DFT results

ZrCo2BSi (I4mm) was studied in TM, where its density of states within about 0.2 eV of the Fermi level equals 0.495 states/eV per atom.
Y2AgSi (Fm-3m) (at the lattice parameters of La2AgSi) was studied in DFT-PBEsol, where its density of states within about 0.2 eV of the Fermi level equals 0.917 states/eV per atom and its mean Fermi velocity equals 2.784 10⁵ m/s.
Within DFT-PBEsol, In2AlNSb2 (P3m1) (6 GPa) is found to have a density of states within about 0.2 eV of the Fermi level of 0.236 states/eV per atom, a Drude plasma energy (mean over directions) of 2.523 eV, a Drude plasma energy (in the basal plane) of 2.817 eV, a Drude plasma energy (along c) of 1.797 eV, a resistivity times mean free path, ρλ (mean over directions) of 48.52 10⁻¹⁶ Ω m² and a resistivity times mean free path, ρλ (in the basal plane) of 40.34 10⁻¹⁶ Ω m².
VWS2Se2 (Cm) was studied in optB88-vdW, where its density of states within about 0.2 eV of the Fermi level equals 0.534 states/eV per atom.
CoAg2Cu (P4/mmm) was studied in WC, where its density of states within about 0.2 eV of the Fermi level equals 0.903 states/eV per atom, its mean Fermi velocity equals 3.209 10⁵ m/s, its spin polarisation near the Fermi level equals -66.63 % and its largest spin moment on one atom equals 1.829 μB.
RbMoSeO6 (P312) (+3% uniaxial strain along [11-20], other dimensions held) was studied in DFT-PBEsol, where its density of states within about 0.2 eV of the Fermi level equals 0.194 states/eV per atom, its energy relative to the unstrained cell equals 6.286 meV/atom and its uniaxial stress, positive in tension equals 4.580 GPa.
CaLa2Zn (P4/mmm) was studied in r2SCAN+SOC, where its density of states within about 0.2 eV of the Fermi level equals 1.072 states/eV per atom and its mean Fermi velocity equals 2.534 10⁵ m/s.
Pt7Zn (Fm-3m) was studied in BEEF-vdW (remark: doubtful), where its density of states within about 0.2 eV of the Fermi level equals 1.168 states/eV per atom.
Within r2SCAN+SOC, HfTi2 (P6/mmm) is found to have a density of states within about 0.2 eV of the Fermi level of 0.772 states/eV per atom and a mean Fermi velocity of 2.457 10⁵ m/s.
Within WC, Cu2Ge (P-62m) is found to have a density of states within about 0.2 eV of the Fermi level of 0.300 states/eV per atom.
Within DFT-PBEsol, alpha′-Ag3In (applied [110]–[001] shear of +1.8%) is found to have a density of states within about 0.2 eV of the Fermi level of 0.295 states/eV per atom, a mean Fermi velocity of 12.19 10⁵ m/s, an energy relative to the unstrained cell of 0.067 meV/atom and a shear stress of 0.346 GPa.
In4BSb5 (Imm2) was studied in HSE03, where its density of states within about 0.2 eV of the Fermi level equals 0.017 states/eV per atom.